Simulation summary

Within r²SCAN on r²SCAN+rVV10 geometries, an F atom (bonded to C, and to Al of the surface) of intact adsorbed octafluorocyclobutane on bare AlN(10-10) (coverage 1.08 per nm²) (remark: less sure, as electrons probably drifted into a level that the hole pulls down) is found to have a F Bader charge (core-hole state, incl. hole charge) of -0.02 e and an adsorbate's uptake of Bader electrons in response to core ionisation (overstates the charge transfer) of 0.14. An O atom (bonded to 4 Zn; 3.97 Å from the defect) at an O vacancy (charge 0; the missing O was bonded to 4 Zn; nearest metals Zn at 1.7 Å, Zn at 1.8 Å, Zn at 2.0 Å, Zn at 3.1 Å and Zn at 3.3 Å) in amorphous ternary oxide containing gallium and zinc in a mole ratio of 1 to 2 was studied in DFT-r2SCAN (remark: not checked against measurements; a learned potential made the glass; with the core hole its sign may differ), where its O 1s binding energy shift in the initial-state approximation, relative to the O mean in the pristine film equals 0.14 eV and its initial-state O 1s core-level binding energy shift relative to the same atom in the defect-free structure equals -0.02 eV. Within LAK on r²SCAN geometries, an O atom (bonded to 3 In at 2.04 to 2.23 Å) in amorphous phase of In-Ga-Zn-O with 4:1:1 cation stoichiometry (non-defective cell, melt-quench realization 6) (remark: such values missed their lab check; a learned potential made the glass) is found to have a ¹⁷O quadrupolar coupling constant C_Q of 4.88 MHz. Within r²SCAN + T-matrix and Boltzmann transport, the boron interstitial in indium gallium zinc oxide (ZnInGaO$_4$) (R3m) (modeled as ordered, q = +3 defects at 1E20/cm³, no phonon scattering by electrons or holes) (remark: this method missed its lab check on dopants that give free carriers; the defect's scattering is probably a little low; the real, disordered material conducts heat much less well) is found to have a lattice thermal conductivity perpendicular to the c axis at 300 K of 15.9 W m⁻¹ K⁻¹ and a c-axis lattice thermal conductivity κ$_L$ at 300 K of 11.0 W m⁻¹ K⁻¹. atomic I adsorbed on Ru/Si-terminated CsCl-type RuSi(110) precovered with 7.2 Cl per nm² (0.97 nm² cell) was studied in r²SCAN+rVV10//rev-vdW-DF2 (remark: the same calculation in rev-vdW-DF2 missed its lab check on clean surfaces; the layer rearranges into a higher form than its reference, and a lower one may exist), where its E$_{ads}$ (negative if bound) equals -2.25 eV and its adsorption energy difference from the bare surface (positive if weaker) equals 0.53 eV. Within binary-encounter-Bethe (BEB) theory on Hartree-Fock orbitals with an ωB97M-V threshold, gaseous SeMe(NHtBu) (name: (tert-butylamido)(methyl)selenium) (remark: this method missed its lab check) is found to have a maximum total EI cross section of 19.9 Å². the gas-phase OA reaction Ir(hfac)(CO)$_2$ + HCl ⟶ IrH(hfac)Cl(CO)$_2$ (hfac: hexafluoroacetylacetonate) was studied in ωB97X-D3(BJ), where its activation entropy at 298 K and 1 bar relative to the separated reactants on the singlet surface equals -138.8 J/(mol K) and its zero-point vibrational energy contribution to the enthalpy of activation from separated reactants along the singlet path equals -0.2 kJ mol⁻¹. Interstitial Ag in zinc-blende GaP (F-43m) (in the growth that favours it most, with chemical potentials relative to the elements of 0 eV for Ag) was studied in r²SCAN with HSE06 band edges (remark: a lower state may be missing; not checked against measurements), where its E$_f$(q = +1, E$_F$ = E$_{VBM}$) equals 1.66 eV, its E$_f$(q = 0, E$_F$ = E$_{VBM}$) equals 3.84 eV, its E$_f$(q = -1, E$_F$ = E$_{VBM}$) equals 5.29 eV and its ΔH$_f$ (E$_F$ = E$_{VBM}$ + E$_g$/2) equals 2.79 eV. Within r²SCAN ΔSCF on r²SCAN+rVV10 geometries, a Hf atom (in C9H16HfN2; bonded to 2 N and 6 C, and to 2 O of the surface) of the adsorbed product of the step O-Hf(C5H5)(NMe2)2* + O → O-Hf(C5H5)(NMe2)(NMeCH2)* + OH (earlier: HfCp(NMe2)3 binds at O-H and loses NMe2 as HNMe2) on hydroxylated monoclinic HfO$_2$($\bar{1}$11) surface (2.3 terminal OH/nm², 2.3 bridging OH/nm²) (surface coverage 0.76 nm⁻²) (remark: its lab check passed, but had no case like this; the product may have lower forms; less sure for a transition metal in a compound) is found to have a Hf 4f7/2 CLS relative to the substrate component of -0.39 eV, an initial-state part of BE(Hf 4f7/2) − BE(substrate Hf 4f7/2) of -0.15 eV and a final-state (screening) contribution to the Hf 4f7/2 binding energy shift from the substrate line of -0.24 eV. Within RPBE, diffusion of oxygen along the Σ3 (111)[1$\bar{1}$0] symmetrical tilt grain boundary in body-centered cubic tungsten (remark: the same calculation in r2SCAN missed its lab check) is found to have a diffusion barrier of interstitial O along [1$\bar{1}$0] of 1.31 eV and a diffusion barrier of interstitial O along [11$\bar{2}$] of 1.31 eV. Within PBE0-D3(BJ)//ωB97X-D3(BJ), the gas-phase reaction Ru(cyclo[CHCHCHCHN])(EtCp) + Si(OH)3(Si(OH)3) → Ru(Si(OH)3)(EtCp) + Si(OH)3(cyclo[NCHCHCHCH]) (second reactant: a molecular model of an oxygen vacancy, which is an Si-Si bond; surface modeled: silica) (remark: not checked against measurements; the new group bends back onto the metal, which a surface may not allow) is found to have an enthalpy change from reactants to products at 298 K of 142.8 kJ mol⁻¹. A C atom (in C11H20O2; bonded to H and 2 C) of reacted 2,2,6,6-tetramethyl-3,5-heptanedione (enol) (turned into C12H23O2 (with CH3 from the slab, on Si)) on TMS-silylated amorphous SiO$_2$ with 2.1 O-SiMe3 and 2.1 OH per nm² (surface coverage 0.69 nm⁻²) was studied in r²SCAN on r²SCAN+rVV10 geometries (remark: one small patch, and a learned potential made the glass; the surface is metastable, as it has a lower form; other products may be lower), where its ground-state QTAIM charge of C equals 0.14 e, its C Bader charge (core-hole state, incl. hole charge) equals -1.22 e and its adsorbate's uptake of Bader electrons in response to core ionisation (overstates the charge transfer) equals 0.17. the homogeneous gas reaction in which MoH(O)$_2$Cl and BH$_3$ swap ligands to yield MoH$_2$(O)$_2$ and BH$_2$Cl was studied in ωB97X-D3(BJ), where its ΔS$_{rxn}$ at 298 K and 1 bar equals 6.3 J/(mol K) and its ΔZPE of reaction equals 0.9 kJ mol⁻¹. A sodium substitutional on gallium in beta-gallium oxide (octahedral Ga site, neutral charge state, defect concentration 1 × 10²⁰ cm⁻³) was studied in HSE06 (partly with r²SCAN force constants) + T-matrix and Boltzmann transport (remark: the same calculation in r2SCAN missed its lab check; the longest shear waves are probably too slow; rough, as an atom is too loosely held to be harmonic), where its average mass-only phonon-defect scattering rate at 1 THz equals 0.034 ns⁻¹. A sulfur–aluminum defect pair (S$_\text{C}$–Al$_\text{C}$) in diamond (carbon) (charge 0, spin 1/2, about Cs symmetry, nucleus: C with 4 C at 1.52 to 1.57 Å, 2.48 Å from the atom with the most spin, mean of 2 alike) was studied in DD-PBE0 on HSE06 geometries, where its A$_{iso}$(¹³C) equals 32.7 MHz, its ¹³C anisotropic hyperfine parameter b (A∥ = a + 2b) equals 0.94 MHz and its Voronoi spin population of the atom equals 0.013 electrons. An ordered monolayer of the thiol C11H24OS (R-SH → RS* + ½ H2, R = 11-hydroxyundecyl) on bare Ni(111) was studied in optB88-vdW on rev-vdW-DF2 geometries (remark: not checked against measurements; a small difference, which magnifies errors), where its differential reaction energy per molecule from 3.85 to 4.81 molecules/nm² (negative = favorable) equals -2.8 eV and its differential reaction energy per molecule from 4.81 to 5.50 molecules/nm² (negative = favorable) equals -3.2 eV.